Pd₄Ni₄Sn₃Ge (palladium nickel tin germanide) (Cm) by r2SCAN → density of states within about 0.4 eV of the Fermi level 0.317 states/eV per atom, energy of mixing from PdNiSn and PdNiGe in the P21/m structure 23.84 meV/atom